Calculated properties

DFT (r2SCAN) run on low-density amorphous InGaZnO4 (5.24 g/cm³), O atom (bonded to 1 In, 1 Ga and 1 Zn; 3.32 Å from the defect) at an O vacancy holding one H (charge -1; as H on metal; the missing O was bonded to 2 Ga and 1 Zn; nearest metals Ga at 1.8 Å, Ga at 1.9 Å, Zn at 2.4 Å, Zn at 3.1 Å and Zn at 3.3 Å) (remark: such values missed their lab check; a learned potential made the glass; metals trap two of the electrons, and in HSE06 such forms are almost never as stable as charge +1) finished: ¹⁷O QCC (C_Q) = 5.38 MHz, EFG asymmetry parameter η = 0.75
HSE06 on r²SCAN geometries run on amorphous In-Ga oxide (In:Ga = 1:1), O atom (bonded to 2 In and 1 Ga; 3.98 Å from the defect) at interstitial H (charge -1; as H on metal; nearest metals Ga at 1.6 Å, Ga at 2.5 Å, Ga at 2.5 Å, In at 2.9 Å and Ga at 3.2 Å) (remark: such values missed their lab check; a learned potential made the glass; usually not the lowest form at this charge) finished: ¹⁷O QCC (C_Q) = 6.25 MHz
DFT (r2SCAN) run on a-In–Ga–Zn–O with cation ratio In:Ga:Zn = 5:1:3, O atom (bonded to 2 In and 2 Zn; 2.79 Å from the defect) at an O vacancy (charge 0; the missing O was bonded to 4 In; nearest metals In at 1.8 Å, In at 2.2 Å, In at 2.3 Å, In at 2.5 Å and In at 3.7 Å) (remark: such values missed their lab check; a learned potential made the glass) finished: ¹⁷O QCC (C_Q) = -3.04 MHz, EFG asymmetry parameter η = 0.52
r²SCAN with semicore states run on amorphous Ga2O3, O atom (bonded to 3 Ga at 1.88 to 1.96 Å), defect-free, quenched sample 3 (remark: such values missed their lab check; a learned potential made the glass) finished: ¹⁷O QCC (C_Q) = 6.11 MHz
LAK on r²SCAN geometries run on a-In–Ga–Zn–O with cation ratio In:Ga:Zn = 1:1:2, O atom (bonded to 2 In, 1 Ga and 1 Zn; to 2 In and 1 Ga without the defect; 3.56 Å from the defect) at an O vacancy (charge 0; the missing O was bonded to 1 In, 1 Ga and 2 Zn; nearest metals Zn at 1.6 Å, Zn at 1.7 Å, In at 2.1 Å, Ga at 2.9 Å and Ga at 3.7 Å) (remark: such values missed their lab check; a learned potential made the glass; includes a lasting rearrangement of the glass) finished: ¹⁷O QCC (C_Q) = 3.74 MHz
LAK on r²SCAN geometries run on a-In–Ga–Zn–O with cation ratio In:Ga:Zn = 1:3:2, O atom (bonded to 2 Ga and 1 Zn; 3.46 Å from the defect) at an O vacancy holding one H (charge -1; as H on metal; the missing O was bonded to 3 Ga; nearest metals Ga at 1.4 Å, In at 2.1 Å, Zn at 2.4 Å, Ga at 3.3 Å and Ga at 3.4 Å) (remark: such values missed their lab check; a learned potential made the glass; metals trap two of the electrons, and in HSE06 such forms are almost never as stable as charge +1) finished: ¹⁷O QCC (C_Q) = 5.14 MHz
LAK on r²SCAN geometries run on a-In–Ga–Zn–O with cation ratio In:Ga:Zn = 2:2:1, O atom (bonded to 3 In and 1 Ga at 2.06 to 2.31 Å), non-defective cell, melt-quench realization 5 (remark: such values missed their lab check; a learned potential made the glass) finished: ¹⁷O QCC (C_Q) = 1.53 MHz
LAK on r²SCAN geometries run on a-In–Ga–Zn–O with cation ratio In:Ga:Zn = 5:1:6, O atom (bonded to 2 In and 1 Ga; 3.89 Å from the defect) at an O vacancy holding two H (charge +2; as one H on metal and a hydroxyl; the missing O was bonded to 1 In and 3 Zn; nearest metals Zn at 1.8 Å, In at 2.0 Å, Zn at 2.4 Å, Zn at 2.4 Å and In at 3.6 Å) (remark: such values missed their lab check; a learned potential made the glass; includes a lasting rearrangement of the glass) finished: ¹⁷O QCC (C_Q) = 2.19 MHz